First-principles data

When a neutral vacancy on the silicon sublattice (V_Si) (site 3 of 6) in Sn2Si6C7Ge (Cm) (32-site supercell) is calculated with HSE06 (remark: doubtful: the cell, or its vacuum, may be too small for this result), the density of states within about 0.4 eV of the Fermi energy is 0.166 states/eV per atom. When NiV2F12 (P-1) is calculated with HSE06, the magnetization M is 0.1 μB per atom. In the lab, CaH4SeO6 (C2/c) shows a formation enthalpy of -407.9 kcal/mol, or -1.474 eV/atom (298 K). We ran r2SCAN on CaH4SeO6 (C2/c) and found that its E_form is -1.5 eV per atom. We ran DD-r2SCANH on nitrogen replacing phosphorus (N_P) (site 2 of 2) in GaAl5P3Sb3 (Pmm2) (site fraction 1/6) and found that its calculated gap between the highest occupied and lowest unoccupied levels is 0.000 eV. When nickel replacing tin (Ni_Sn) in CoSn2 (I4/mcm) (doped with 25% nickel) is calculated with PBEsol+DMFT, the largest paramagnetic-state d-shell local moment at long times is 0.217 μB and the max. d-shell μ_inst is 1.402 μB. We ran PBEsol+DMFT on zinc replacing gallium (Zn_Ga) in L21 CrCo2Ga (site fraction 1/8) and found that its largest paramagnetic-state d-shell local moment at long times is 2.354 μB and its max. d-shell μ_inst is 2.913 μB. We ran r2SCAN on Zr4AsN3 (Pm-3m) and found that its average volume per atom is 14 Å^3/atom. When AcCN2F (P2_1/m) is calculated with r2SCAN, the lattice parameter a is 5.453 Å, the length of lattice vector b is 4.158 Å, the c-axis lattice parameter is 6.684 Å, the mass per unit volume is 6.482 g/cm^3, the mean NN distance is 1.736 Å and the conventional unit-cell parameter β is 104.7 degrees. When a 2D sheet of Pt3TaTeSe7 is calculated with HSE06 (remark: doubtful), the workfunction is 4.6 eV. When a 2D sheet of PtSe2 (R-3m) (1-layer) is calculated with HSE06, the calculated Eg (direct) is 2.278 eV. We ran r2SCAN on tellurium replacing silicon (Te_Si) (site 1 of 2) in SiO2 (P2_12_12_1) (site fraction 1/8) and found that its substitution energy is 7.3 eV. We ran r2SCAN on silver replacing bismuth (Ag_Bi) (6-fold site) in pilsenite (Bi4Te3) (R-3m) (site fraction 1/16) and found that its substitution energy is 0.6 eV. When bismuth replacing sulfur (Bi_S) in a sheet of GdSI (site fraction 1/12) is calculated with r2SCAN (remark: doubtful), the ionization potential is 5.9 eV. We ran PBEsol on the (010) surface of Ba2Se3 (P-1) (4.9 Å thick) and found that its calculated Eg (direct) is 2.244 eV. We ran MS0 on a neutral Nb vacancy (site 2 of 2) in MgZrNb2O8 (P2) (48-atom cell) and found that its total spin moment per cell is 5 μB and its highest spin moment of any atom is 1.070 μB. We ran r2SCAN on a (110) surface slab of WMoPt4 (around 8 angstroms thick, outermost molybdenum swapped out for iron) and found that its spin polarisation of the electronic states near the Fermi level is -7.09 % and its highest spin moment of any atom is 3.481 μB. When the (100) surface of BaRuRhP2 (I-4m2) (7.9 Å thick) is calculated with LDA, the calculated electronic band gap is 0.0 eV. We ran r2SCAN+rVV10 on lead replacing silver (Pb_Ag) in 2H-AgAlO2 (site fraction 1/8) and found that its substitution energy is 0.5 eV. We ran SevenNet-0 (machine-learned potential) on Mg3Pd4Al2 (P-3m1) and found that its E_form is -0.8 eV per atom. When the (11-20) surface of LaPd2Ga (R-3m) (13.1 Å thick) is calculated with SCAN+rVV10, the density of states within about 0.2 eV of the Fermi energy is 0.561 states/eV per atom. We ran r2SCAN+SOC on the (100) surface of HfNb2VC4 (I4/mmm) (11.1 Å film) and found that its density of states within about 0.2 eV of the Fermi energy is 0.424 states/eV per atom. We ran SCAN on Zr2Ti4TaMoGe4 (I4mm) and found that its density of states within about 0.4 eV of the Fermi energy is 0.692 states/eV per atom. We ran PET-OMat-S (machine-learned potential) on the (111) surface of Li2PtH6 (Fm-3m) (15.3 Å thick) and found that its surface energy σ is 0.1 J/m^2. When ZrNbRuC (P-6m2) is calculated with PBEsol, the lowest ω_opt(Γ) (< 0 if imaginary) is 48.46 cm⁻¹. We ran PBEsol on chlorine replacing nitrogen (Cl_N) in Sc4NS (C2/m) (site fraction 1/6) and found that its density of states within about 0.4 eV of the Fermi energy is 0.701 states/eV per atom. When the (010) surface of Hg3S2Se (Cmc2_1) (10.9 Å thick) is calculated with r2SCAN, the ionization potential is 5.7 eV. We ran HSE06 on a (10-10) surface slab of MgLaCu2 (around 8 angstroms thick, outermost copper swapped out for gold) and found that its calculated electronic band gap is 0.0 eV. We ran HSE06 on a (11-20) surface slab of CdInSbSe (~9 Å thick, indexed on the ordered crystal's axes, outermost Sb replaced by Bi) and found that its calculated Eg (direct) is 1.710 eV. We ran LDA on a neutral vacancy on the zirconium sublattice (V_Zr) in ZrPd4Zn5 (P4/mmm) (40-site supercell) and found that its density of states within about 0.4 eV of the Fermi energy is 0.458 states/eV per atom. When Y2ZrCo2 (Immm) is calculated with PBEsol, the density of states within about 0.2 eV of the Fermi energy is 0.877 states/eV per atom, the G_VRH is 35.72 GPa, the polycrystalline Young's modulus (Hill) is 95.28 GPa, the VRH Poisson's ratio is 0.334, the longitudinal sound velocity vl (polycrystalline) is 4.678 km/s and the S-wave velocity of the polycrystalline material is 2.337 km/s. We ran r2SCAN+rVV10 on Cd3ZnTe4 (Pmc21) and found that its E_form is -0.5 eV per atom. We ran r2SCAN on the (11-20) surface of K2Hg2AsSb (P3m1) (7.0 Å film) and found that its mean NN distance is 2.865 Å, its geometric slab thickness excluding atomic radii is 5.397 Å and its minimum nearest-neighbour distance is 2.519 Å.